{"formula": "monoclinic Au3 Ca6 N1", "sg": "P21/c", "xc": "r2SCAN", "mean Bader charge (Ca) [e]": 1.35, "mean Bader charge (Au) [e]": -1.99, "mean Bader charge (N) [e]": -2.11}
{"formula": "orthorhombic Ca1 Ni1 O9 P2 Sb1", "sg": "Pnma", "xc": "r2SCAN+U", "sizes of spin moments (with spin-orbit coupling, Ni) [μB]": 1.73}
{"formula": "tetragonal Al1 La1 Y2", "sg": "P4/mmm", "xc": "r2SCAN", "states at the Fermi level per eV per atom of its element (La 5d)": 0.68, "states at the Fermi level per eV per atom of its element (La 4f)": 0.087, "states at the Fermi level per eV per atom of its element (Y 4d)": 0.61, "states at the Fermi level per eV per atom of its element (Al 3p)": 0.27}
{"formula": "orthorhombic Br1 Dy3 O4", "sg": "Cmcm", "xc": "HSE06", "remark": "4f levels left out", "calculated least direct gap [eV]": 5.67}
{"formula": "tetragonal Eu1 F1 O1", "sg": "P4/nmm", "xc": "r2SCAN", "net magnetic moment [μB/atom]": 2.00}
{"formula": "tetragonal Cl7 Cs1 Mg2 Rb2", "sg": "I4/mmm", "xc": "r2SCAN+rVV10", "mean electron effective mass [m_e]": 0.45}
{"formula": "NbVNi", "sg": "Amm2", "xc": "r2SCAN", "shear modulus [GPa]": 84.4, "Young's modulus [GPa]": 223, "Poisson ratio": 0.32, "density [g/cm³]": 8.10, "hydrostatic bulk modulus [GPa]": 208, "universal anisotropy index": 0.05}
{"formula": "monoclinic Dy2 Ge3 Pt9", "sg": "C2/c", "xc": "r2SCAN", "formation energy [eV/atom]": -0.84}
{"formula": "monoclinic Cl4 Co1 K1 Na1", "sg": "P21/m", "xc": "r2SCAN+U+rVV10", "energy above hull [meV/atom]": 41, "density [g/cm³]": 2.44}
{"formula": "orthorhombic Ag1 Ba4 Cu1 O6", "sg": "Cmcm", "xc": "r2SCAN+SOC", "valence spin splitting [meV]": 0.00, "valence spin splitting coefficient α [eV Å]": 0.00, "conduction spin splitting [meV]": 0.00, "conduction spin splitting coefficient α [eV Å]": 0.00}
{"formula": "Li3Sr2MoO6", "sg": "C2/m", "xc": "r2SCAN+U shifted to the HSE06 gap", "refractive index at 589 nm (at 33° from c)": 2.00, "refractive index at 589 nm (at 56° from a)": 2.04, "refractive index at 589 nm (at 28° from b)": 2.07}
{"formula": "orthorhombic Hg1 Np1 Rb1 Te3", "sg": "Cmcm", "xc": "r2SCAN+rVV10", "effective density of valence states at 300 K [per cm³]": 1.9e+19, "distance to the next valence band of its spin [eV]": 0.00, "distance to the valence top of the other spin [eV]": 0.87}